DFT results

At the PET-OMat-S (machine-learned potential) level, orthorhombic Hf<sub>3</sub>GaC (hafnium gallium carbide) in Cmcm shows a formation energy per atom of -0.71 eV/atom.
At the r²SCAN level, FeNi9Cu2 in P4/mmm (remark: doubtful: it includes the strain energy of another functional's geometry) shows a formation energy per atom of -0.01 eV/atom.
According to SevenNet-l3i5 (machine-learned potential), cubic Mg<sub>4</sub>Au<sub>8</sub>Al<sub>3</sub>Si (magnesium gold aluminum silicide) in Pm-3m (remark: without LO-TO splitting) has a highest optical phonon frequency at Γ of 247 cm-1.
According to rev-vdW-DF2, beta-PbO in Pbcm (at 4 GPa) has a m<sub>e</sub>* of 0.25 m_e.
At the SevenNet-l3i5 (machine-learned potential) level, rhombohedral BaBiF<sub>6</sub> (barium bismuth fluoride) in R-3m (at 2 GPa) shows a volume of 16.3 A^3/atom.
At the PBEsol+SOC level, cubic Cs<sub>2</sub>LiFeC<sub>6</sub>N<sub>6</sub> in Fm-3m shows a magnetic moment of 0.06 μB per atom.
At the PBEsol0 level, rhombohedral GeCl<sub>3</sub> in R-3 (at 4 GPa) shows a calculated bandgap energy of 5.63 eV.
According to HSE06, MgHgZn3Se5 in Imm2 has a calculated bandgap energy of 1.73 eV.
According to PBEsol, orthorhombic In<sub>2</sub>Al<sub>3</sub>PAs<sub>4</sub> in Imm2 has a lowest Γ-point phonon frequency excluding acoustic modes (imaginary reported as negative) of 47.62 cm-1.
At the PET-OMAD-S (machine-learned potential) level, In3Al2PSb4 in C2 shows a volume of 30.1 A^3/atom.
At the HSE06 level, orthorhombic Ti<sub>3</sub>Ir<sub>2</sub>NiAl<sub>2</sub>Si in Amm2 shows a calculated bandgap energy of 0.00 eV.
According to r2SCAN+SOC, hexagonal Hf-Sn-Bi compound Hf<sub>6</sub>SnBi<sub>2</sub> in P-62m has a D(E) averaged from about 0.2 eV below to about 0.2 eV above E<sub>F</sub> of 0.428 states/eV per atom.
At the r²SCAN level, hexagonal HfZr<sub>5</sub>S<sub>6</sub> (hafnium zirconium sulfide) in P-62m shows a D(E) averaged from about 0.4 eV below to about 0.4 eV above E<sub>F</sub> of 0.375 states/eV per atom, a Voigt–Reuss–Hill shear modulus of 56.61 GPa, an E<sub>Hill</sub> of 147.4 GPa, an elastic modulus C<sub>11</sub> of 178.5 GPa, an elastic modulus C<sub>12</sub> of 103.0 GPa and an elastic modulus C<sub>13</sub> of 81.92 GPa.
At the PBEsol level, tetragonal BaZnAsF in P4/nmm shows a formation energy per atom of -1.92 eV/atom.
At the B3LYP+SOC level, AuBe5-type UNi<sub>5</sub> ((001) in-plane biaxial strain of +2%) shows an energy relative to the unstrained structure of 6.799 meV atom⁻¹ and a mean in-plane normal stress in the tension-positive convention of 4.051 GPa.
At the PBEsol+DMFT level, tetragonal Mn-Cu-Hg compound MnCu<sub>4</sub>Hg<sub>5</sub> in P4/mmm shows a maximum long-time d-shell magnetic moment in the paramagnetic phase of 3.487 Bohr magnetons and a max. instantaneous d moment of 3.602 Bohr magnetons.